With r2SCAN+rVV10, we obtain for an O dangling bond (back-bonded to two Hf atoms) with added H near the amorphous HfO2/monolayer WSe2 interface (in the amorphous HfO2, 1.4 Å away from interface 2) (remark: one site in one model; a lower structure may be missing; not checked against measurements) a binding energy (positive if bound) relative to interstitial H 5.3 Å into the amorphous HfO2 (Fermi level at the VBM of monolayer WSe2) of 1.22 eV, a binding energy (positive if bound) relative to interstitial H 5.3 Å into the amorphous HfO2 (Fermi level at mid-gap of monolayer WSe2) of 1.22 eV and a binding energy (positive if bound) relative to interstitial H 5.3 Å into the amorphous HfO2 (Fermi level at the CBM of monolayer WSe2) of 0.97 eV.